Calculated properties

Q: What does r2SCAN give for YTa6C3S6 (space group C2/m) (remark: metallic, and in good metals electrons carry most of the heat)?
A: The ratio of bulk modulus to shear modulus is 1.64, the longitudinal elastic wave velocity (vl) is 5.03 km/s, the transverse speed of sound is 2.92 km/s, the Debye sound velocity vD is 3.24 km/s, the Debye temperature is 377 K and the κph,min is 0.92 W m⁻¹ K⁻¹.

Q: What does r2SCAN give for monoclinic Cr5Se8 (space group C2/m, No. 12) (remark: metallic, and in good metals electrons carry most of the heat)?
A: The ratio of bulk modulus to shear modulus is 1.68, the longitudinal elastic wave velocity (vl) is 3.89 km/s, the transverse speed of sound is 2.24 km/s, the Debye sound velocity vD is 2.49 km/s, the Debye temperature is 261 K and the κph,min is 0.58 W m⁻¹ K⁻¹.